Computed values

| compound | symmetry | case | method | result |
|---|---|---|---|---|
| trigonal InGa2PSb2 | P3m1, no. 156 | - | LDA | density of states N(E) averaged over approximately E_F ± 0.2 eV 0.089 states/eV per atom |
| rock-salt cadmium oxide | - | (110) biaxial strain, ε_∥ = -2.25%, ε_⊥ = 0 | MS2 | density of states N(E) averaged over approximately E_F ± 0.2 eV 0.156 states/eV per atom; mean magnitude of the group velocity on the Fermi surface 2.276 10⁵ m/s; strain energy 14.03 meV per atom; mean in-plane stress (negative in compression) -8.218 GPa |